gas-phase ion-pair formation e⁻ + BMe2(StBu) → BMe(StBu)⁺ + CH3⁻ + e⁻ by B2GP-PLYP-D3(BJ)//ωB97X-D3(BJ) (remark: not checked against measurements) → 0 K thermochemical limit for the reaction 10.09 eV
gas-phase negative ion formation via e⁻ + TiCl3(NCO) → TiCl2(NCO)⁻ + Cl by ωB97M-V//ωB97X-D3(BJ) (remark: not checked against measurements; far from the other functionals) → 0 K thermochemical limit for the reaction 1.48 eV
gas-phase DEA reaction TiF4(AsH3) + e⁻ → TiF3(AsH3) + F⁻ by ωB97M-V//ωB97X-D3(BJ) (remark: not checked against measurements) → 0 K thermochemical limit for the reaction 2.05 eV
reaction AsH2(CF3)(g) + e⁻ → AsH(CF3)⁺(g, rearranged) + H⁻(g) + e⁻ by ωB97M-V//ωB97X-D3(BJ) (remark: not checked against measurements) → 0 K thermochemical limit for the reaction 11.12 eV
gas-phase dissociative ionization e⁻ + Si(CH2Ph)F3 → Si(CH2Ph)F2 + F⁺ + 2 e⁻ by B2GP-PLYP-D3(BJ)//ωB97X-D3(BJ) (remark: not checked against measurements) → 0 K thermochemical limit for the reaction 24.32 eV
gas-phase ion-pair formation e⁻ + Mo(EtCp)(CO)(NO) → Mo(EtCp)(CO)⁺ + NO⁻ + e⁻ by B2GP-PLYP-D3(BJ)//ωB97X-D3(BJ) (remark: not checked against measurements) → 0 K thermochemical limit for the reaction 10.16 eV
gas-phase dissociative electron attachment e⁻ + Nb(NtBu)Br2 → Nb(NtBu)Br⁻ + Br by PBE0-D3(BJ)//ωB97X-D3(BJ) (remark: not checked against measurements) → 0 K thermochemical limit for the reaction 2.77 eV
appearance of F⁺ from gaseous BOF under electron impact (co-products: BO + 2 e⁻) by PBE0-D3(BJ)//ωB97X-D3(BJ) (remark: not checked against measurements) → 0 K thermochemical limit for the reaction 24.23 eV